DFT results

- AlN in P63mc, threading mixed (a+c) dislocation, Burgers vector 1/3⟨11-23⟩, line along [0001], glide plane (1-100), lowest core structure found, dipole array with cores 17 Å apart: dielectric-dependent r2SCAN hybrid on r2SCAN geometries (remark: the same calculation in HSE06 missed its lab check) highest filled level above the bulk valence band (over both cores, with a bulk gap of 6.64 eV) 0.71 eV, lowest empty level above the bulk valence band (over both cores, with a bulk gap of 6.64 eV) 5.74 eV
- Ge in Fd-3m, 30° Shockley partial, Burgers vector 1/6⟨112⟩, line along ⟨110⟩, glide plane (111), core structure: glide set, with its core atoms paired along the line, dipole array with cores 19 Å apart: HSE06 on r2SCAN geometries (remark: this method missed its lab check) highest filled level above the bulk valence band (with a bulk gap of 0.77 eV) 0.11 eV, lowest empty level above the bulk valence band (with a bulk gap of 0.77 eV) 0.61 eV
- ZnO in P63mc, basal 90° Shockley partial, Burgers vector 1/3⟨1-100⟩, line along ⟨11-20⟩, glide plane (0001), core structure: glide set, unreconstructed, dipole array with cores 15 Å apart: DFT-r2SCAN (remark: the same calculation in HSE06 missed its lab check; the cell has little or no gap, so it may not be converged; bands overlap or are partly filled) highest filled level above the bulk valence band (over both cores, with a bulk gap of 1.26 eV) 1.01 eV, lowest empty level above the bulk valence band (over both cores, with a bulk gap of 1.26 eV) 1.01 eV
- Si in Fd-3m, Frank partial of interstitial type, Burgers vector 1/3⟨111⟩, line along ⟨110⟩, fault plane (111), core structure: 5/7 ring, with every atom fourfold, dipole array with cores 19 Å apart: DFT-r2SCAN (remark: the same calculation in HSE06 missed its lab check) highest filled level above the bulk valence band (with a bulk gap of 0.77 eV) 0.16 eV, lowest empty level above the bulk valence band (with a bulk gap of 0.77 eV) 0.42 eV
- boron monoarsenide (BAs) in #216, 30° partial dislocation of Shockley type, Burgers vector 1/6⟨112⟩, line along ⟨110⟩, glide plane (111), core structure: shuffle set, without the glide set's core column, dipole array with cores 16 Å apart: HSE06 on r2SCAN geometries (remark: this method missed its lab check) highest filled level above the bulk valence band (over both cores, with a bulk gap of 1.84 eV) 0.26 eV, lowest empty level above the bulk valence band (over both cores, with a bulk gap of 1.84 eV) 0.83 eV
- carbon (C) in #227, vacancy-type Frank partial dislocation, (111) stacking fault bounded by 1/3⟨111⟩ partials running along ⟨110⟩, minimum-energy core found, arrayed dipoles with a core-to-core spacing of 11 Å: DFT-r2SCAN (remark: the same calculation in HSE06 missed its lab check) highest filled level above the bulk valence band (with a bulk gap of 4.38 eV) -0.06 eV, lowest empty level above the bulk valence band (with a bulk gap of 4.38 eV) 3.29 eV
- AlAs in F-43m, 90° Shockley partial, Burgers vector 1/6⟨112⟩, line along ⟨110⟩, glide plane (111), core structure: glide set, with the double-period reconstruction, dipole array with cores 20 Å apart: DFT-r2SCAN (remark: the same calculation in HSE06 missed its lab check) highest filled level above the bulk valence band (over both cores, with a bulk gap of 1.81 eV) 0.78 eV, lowest empty level above the bulk valence band (over both cores, with a bulk gap of 1.81 eV) 1.29 eV